Calculated properties

rhombohedral Be2Zn5S5Te2 in R3m
functional: hybrid DFT (HSE06)
volume: 20.8 Å³/atom

tetragonal MgZn3Zr4Rh4 in I4mm
functional: r²SCAN+rVV10
volume: 16.5 Å³/atom

MgHf3N in Pm-3m
functional: DFT (LDA)
volume: 16.9 Å³/atom

monoclinic BaPdS2O6 in C2/c
functional: MACE-MPA-0 (machine-learned potential)
volume: 17.7 Å³/atom